Simulation summary

When the dissociation of aqueous [PtCl2(H2O)2] into H⁺ and [PtCl2(OH)(H2O)]⁻ is calculated with PBE0-D3(BJ)/SMD//B3LYP-D4 with 12 explicit outer waters (remark: the same calculation in ωB97M-V/SMD missed its lab check; the method's mean absolute error on like measurements is 2.2 log units), the pK_a at 25 °C is 2.9. We ran ωB97M-V/SMD//B3LYP-D4 with no outer waters and a literature proton hydration energy on the loss of H⁺ from [Cr(HO2)(H2O)5]²⁺ to form [Cr(HO2)(OH)(H2O)4]⁺ in aqueous solution (ligand, in any protonation state: peroxide) (remark: this method missed its lab check; the method's mean absolute error on like measurements is 4.1 log units) and found that its pK_a at 25 °C is -0.6 and its standard Gibbs free energy of reaction at 25 °C is -3.4 kJ mol⁻¹. When the aqueous equilibrium [WO2(H3SiO4)(OH)(H2O)2] ⇌ [WO3(H3SiO4)]⁻ + 2 H2O + H⁺ (ligand, in any protonation state: silicate) is calculated with ωB97M-V/SMD//B3LYP-D4 with no outer waters and a literature proton hydration energy (remark: this method missed its lab check; the method's mean absolute error on like measurements is 4.1 log units), the pK_a at 25 °C is 0.3 and the standard Gibbs free energy of reaction at 25 °C is 2.0 kJ mol⁻¹. We ran PBE0-D3(BJ)/SMD//B3LYP-D4 with 12 explicit outer waters on the aqueous equilibrium [ReO3Cl(H2O)2] ⇌ [ReO3Cl(OH)(H2O)]⁻ + H⁺ (remark: the same calculation in ωB97M-V/SMD missed its lab check; the method's mean absolute error on like measurements is 2.2 log units; a species may have a lower form) and found that its pK_a at 25 °C is 2.2. When the aqueous equilibrium [NbOCl(OH)2(H2O)2] ⇌ [NbOCl(OH)3(H2O)]⁻ + H⁺ is calculated with ωB97M-V/SMD//B3LYP-D4 with 12 explicit outer waters (remark: this method missed its lab check; the method's mean absolute error on like measurements is 1.6 log units), the pK_a at 25 °C is 1.5 and the standard Gibbs free energy of reaction at 25 °C is 8.6 kJ mol⁻¹. We ran r2SCAN-D4/SMD//B3LYP-D4 with 12 explicit outer waters on the aqueous deprotonation with ligand loss [Zn(C3H3O4)(H2O)5]⁺ → [Zn(C3H2O4)(H2O)4] + H2O + H⁺ (ligand, in any protonation state: malonate) (remark: the same calculation in ωB97M-V/SMD missed its lab check; the method's mean absolute error on like measurements is 2.6 log units) and found that its pK_a at 25 °C is 0.0. We ran r2SCAN-D4/SMD//B3LYP-D4 with 12 explicit outer waters on the aqueous equilibrium [Mn(H2PO4)(H2O)5]⁺ ⇌ [Mn(HPO4)(H2O)5] + H⁺ (ligand, in any protonation state: phosphate) (remark: the same calculation in ωB97M-V/SMD missed its lab check; the method's mean absolute error on like measurements is 2.6 log units) and found that its pK_a at 25 °C is 3.5. We ran ωB97M-V/C-PCM//B3LYP-D4 with no outer waters and a literature proton hydration energy on the dissociation of aqueous [Zr(C2H4NO2)(OH)3(H2O)] into H⁺ and [Zr(C2H4NO2)(OH)4]⁻ (ligand, in any protonation state: glycinate) (remark: the same calculation in ωB97M-V/SMD missed its lab check) and found that its pK_a at 25 °C is 7.2. When [Ni(C4H4O6)(H2O)5](aq) ⇌ [Ni(C4H3O6)(H2O)3]⁻(aq) + 2 H2O + H⁺(aq) (ligand, in any protonation state: L-tartrate) is calculated with ωB97M-V/C-PCM//B3LYP-D4 with no outer waters and a literature proton hydration energy (remark: the same calculation in ωB97M-V/SMD missed its lab check), the pK_a at 25 °C is 12.6. We ran ωB97M-V/SMD//B3LYP-D4 with 12 explicit outer waters on the loss of H⁺ from [Ni(NH2OH)(H2O)5]²⁺ to form [Ni(NH2O)(H2O)5]⁺ in aqueous solution (ligand, in any protonation state: hydroxylamine) (remark: this method missed its lab check; the method's mean absolute error on like measurements is 1.6 log units) and found that its pK_a at 25 °C is 7.8 and its standard Gibbs free energy of reaction at 25 °C is 44.8 kJ mol⁻¹. We ran LC-ωPBE-D3(BJ)/SMD//B3LYP-D4 with no outer waters and a literature proton hydration energy on the acid ionization C6H6NO2⁺(aq) ⇌ H⁺(aq) + C6H5NO2(aq) (ligand, in any protonation state: picolinate) (remark: the same calculation in ωB97M-V/SMD missed its lab check; the method's mean absolute error on like measurements is 3.8 log units) and found that its pK_a at 25 °C is 0.5. We ran r2SCAN-D4/SMD//B3LYP-D4 with 12 explicit outer waters on the aqueous equilibrium [CeF4(H2O)4]⁻ ⇌ [CeF4(OH)(H2O)]²⁻ + 2 H2O + H⁺ (remark: the same calculation in ωB97M-V/SMD missed its lab check; the method's mean absolute error on like measurements is 2.6 log units; Ce's f orbital was held fixed, which can move it by several kJ/mol) and found that its pK_a at 25 °C is 10.2. When the aqueous equilibrium [VO(H3SiO4)(OH)(H2O)3]⁺ ⇌ [VO(H3SiO4)(OH)2] + 2 H2O + H⁺ (ligand, in any protonation state: silicate) is calculated with PBE0-D3(BJ)/SMD//B3LYP-D4 with no outer waters and a literature proton hydration energy (remark: the same calculation in ωB97M-V/SMD missed its lab check; the method's mean absolute error on like measurements is 4.1 log units), the pK_a at 25 °C is -9.5. We ran PBE0-D3(BJ)/SMD//B3LYP-D4 with 12 explicit outer waters on the aqueous equilibrium [Ge(H3SiO4)(OH)4]⁻ ⇌ [Ge(H2SiO4)(OH)4]²⁻ + H⁺ (ligand, in any protonation state: silicate) (remark: the same calculation in ωB97M-V/SMD missed its lab check; the method's mean absolute error on like measurements is 2.2 log units) and found that its pK_a at 25 °C is 9.3. When the dissociation C5H9NO4 ⇌ C5H8NO4⁻ + H⁺ in water (ligand, in any protonation state: L-glutamate) is calculated with DLPNO-CCSD(T)/CBS//B3LYP-D4 plus ωB97M-V/SMD solvation with no outer waters and a literature proton hydration energy (remark: the same calculation in ωB97M-V/SMD missed its lab check; the method's mean absolute error on like measurements is 3.2 log units), the pK_a at 25 °C is 6.0. When the dissociation of aqueous [Ag(OH)(H2O)] into H⁺ and [Ag(OH)2]⁻ is calculated with ωB97M-V/SMD//B3LYP-D4 with 12 explicit outer waters (remark: this method missed its lab check; the method's mean absolute error on like measurements is 1.6 log units), the pK_a at 25 °C is 10.6 and the standard Gibbs free energy of reaction at 25 °C is 60.4 kJ mol⁻¹.